When ordered HfBr2.5I0.5 (Amm2, No. 38) is calculated with rVV10, the volume is 32 Å³ per atom.
When Li8Rh4Al3Ga (P-43m) is calculated with SCAN+rVV10, the volume is 13 Å³ per atom.